DFT results

* CuSn₂, (001) film, thickness ~12 Å, In replacing the outermost Sn atoms: hybrid DFT (HSE06) calculated electronic band gap 0.00 eV
* tetragonal Ni₅PdFe₂ (I4/mmm, #139): hybrid DFT (HSE06) DOS within ~0.4 eV of E_F 0.299 states/eV per atom, spin polarisation near the Fermi level -35.84 %, largest on-site spin moment 3.574 μB
* orthorhombic Zr₃CP (Cmcm, #63): DFT-PBEsol ΔE_f -1.15 eV/atom
* orthorhombic FeZn₂ (Cmcm, #63): r2SCAN+rVV10 DOS within ~0.2 eV of E_F 0.314 states/eV per atom, spin polarisation near the Fermi level -13.83 %, largest on-site spin moment 2.740 μB